Calculated properties

NdNiGe3 (Cmmm) by r2SCAN (remark: 4f moments left out) => magnetic moment 0.00 μB/atom
Mg5Al6O14 (Pmma) by PBEsol => magnetic moment 0.00 μB/atom
CeTiN2 (C2/m) by r2SCAN (remark: the magnetic order is undecided) => magnetic moment 0.03 μB/atom
GeSe2 (germanium(IV) selenide) (R-3m) by rev-vdW-DF2 => magnetic moment 0.00 μB/atom
orthorhombic zinc tantalate by r²SCANh => magnetic moment 0.00 μB/atom
Ru3OsSi4 (R3) by r2SCAN => magnetic moment 0.00 μB/atom
InPSe2S2 (P1) by r²SCAN+rVV10 => magnetic moment 0.00 μB/atom
Ga3GeO6 (Ia-3) by r2SCAN => magnetic moment 0.00 μB/atom
CaDyTiNbO4N2 (Pc) by MS2 (remark: 4f moments left out) => magnetic moment 0.00 μB/atom
MgCd3Sb8 (C222) by r²SCAN+rVV10 => magnetic moment 0.00 μB/atom
KInAs4 (Pnma) by r2SCAN => magnetic moment 0.00 μB/atom
BeBON (P-6m2) by r²SCAN+rVV10 => magnetic moment 0.00 μB/atom
LiVS2 (C2/m) by r2SCAN => magnetic moment 0.00 μB/atom
Pt2ZnGa2Ge (Pnma) by revTPSS => magnetic moment 0.00 μB/atom
Hf4TeO11 (P-1) by HSE06 => magnetic moment 0.00 μB/atom
NaYCd2Te2Se2 (P-3m1) by r²SCAN+rVV10 => magnetic moment 0.00 μB/atom
Dy4Mg2ZrSiO12 (P-1) by r2SCAN (remark: 4f moments left out) => magnetic moment 0.00 μB/atom
ZnBe3Se4 (P-43m) by r²SCAN+rVV10 => magnetic moment 0.00 μB/atom
AcC2 (I4/mmm) by r2SCAN => magnetic moment 0.00 μB/atom
cubic spinel Zn2GeO4 (Fd-3m) by r2SCAN => magnetic moment 0.00 μB/atom
V2ReMn (P4/mmm) by r2SCAN => magnetic moment 0.08 μB/atom
Cs2TlNd3Te6 (C2/m) by r²SCAN+rVV10 (remark: 4f moments left out) => magnetic moment 0.00 μB/atom
BaB2C8 (Amm2) by HSE06 => magnetic moment 0.00 μB/atom
Cs3SbTe4 (Pnma) by r²SCAN+rVV10 => magnetic moment 0.00 μB/atom
Be2GeSiN4 (I-42m) by r2SCAN => magnetic moment 0.00 μB/atom
Ca3HgO4 (R-3) by r2SCAN => magnetic moment 0.00 μB/atom
AlTaO4 (aluminum orthotantalate) (I4_1md) by HSE06 => magnetic moment 0.00 μB/atom
Ge13Te10S3 (R3) by r²SCAN+rVV10 => magnetic moment 0.00 μB/atom
Ta5CN4 (Amm2) by r2SCAN => magnetic moment 0.00 μB/atom
WTc3 (P4_2/mmc) by r2SCAN => magnetic moment 0.00 μB/atom
AuGe (Pmma) by r2SCAN => magnetic moment 0.00 μB/atom
α-tungsten monoboride (I4_1/amd) by PBEsol => magnetic moment 0.00 μB/atom